Computed values

| Compound | Symmetry | System | Theory | Remark | Result |
|---|---|---|---|---|---|
| nickel cobalt oxide (Ni3CoO6) | No. 206 | - | DFT (r2SCAN) | - | cell volume per atom 9.1 Å^3/atom |
| AgInGe2O6 | C2/c | - | an optimally tuned hybrid (PBE-based) | - | tuned short-range Fock exchange fraction α 44.8 %; spread of the WF selected for tuning 0.68 Å² |
| actinium oxide (Ac2O3) | No. 11 | (1 0 -1) surface plane | r2SCAN+rVV10 | - | E_surf 0.94 J/m2 |
| Fe-Rh-Al compound Fe2RhAl2 | No. 139 | - | DFT (r2SCAN) | the magnetic order is undecided | magnetic moment per atom 0.93 μB per atom |